Simulation summary

With r2SCAN+rVV10, we obtain for Mg2SiTe4 (P-42c) a calculated direct band gap of 1.64 eV.
Calculations on K2Co(SeO3)2 (C2/m) with r2SCAN+U yield an atomic volume of 17.0 Å³ per atom.
Calculations on BaTi5Al3 (P21/m) with r²SCAN yield an atomic volume of 21.7 Å³ per atom.
With r²SCAN, we obtain for Pa5Se4S (R-3m) a bulk modulus B of 100 GPa.
With the RPA on formation and cohesion (on r2SCAN's orbitals), we obtain for Al2CO (R-3m) an E_coh (RPA) of 5.52 eV per atom and an ACFDT-RPA formation energy of -1.51 eV per atom.
With r²SCAN, we obtain for LiMnOs3 (P4/nmm) an atomic volume of 15.1 Å³ per atom.
With GGA-PBEsol, we obtain for LiFeAs (P4/nmm) a heat of formation of -0.47 eV per atom.
With r2SCAN+rVV10, we obtain for InSiPS2 (P2) a density of 3.46 g/cm3, an energy above the convex hull of competing phases of 98 meV/atom and a cohesive energy of the solid of 3.93 eV per atom.
With r²SCAN, we obtain for Ba7ScHf6O20(OH) (P1) a shear modulus of elasticity of 98 GPa and a Young's modulus E of 244 GPa.
With r2SCAN+rVV10, we obtain for CuTa2Se4 (P3m1) (no spin) a calculated bandgap energy of 0.00 eV.
With r²SCAN, we obtain for Mn2NiGa (I4/mmm) a heat of formation of -0.23 eV per atom.
Calculations on NiTi6N7 (C2/m) with r²SCAN yield a bulk modulus B of 286 GPa.
With r²SCAN, we obtain for ZrFeSb (F-43m) (no spin) a density of 7.86 g/cm3, a cohesive energy of the solid of 4.60 eV per atom and a N(E_F) of 1.819 per eV per atom.
Calculations on Ba3CaGeN4 (P-1) with r²SCAN yield a net spin moment of 0.00 μ_B/atom.
Calculations on YMg3N3 (R-3m) with r²SCAN yield a calculated direct band gap of 1.21 eV.
With r2SCAN+U, by a search for non-collinear orders, we obtain for Lu2CuO4 (I4/mmm) a net magnetisation with non-collinear spins allowed of 0.00 μB per formula unit.